[GGA-PBE] wurtzite aluminum phosphide in P6_3mc, (10-10) facet, 6.7 Å thick film: ionisation energy = 5.76 eV
[MACE-MPA-0 (machine-learned potential)] YSc2N3 in C2/m, O substituting for N (site 1 of 2), 1 in 15: substitution energy E_sub = -3.51 eV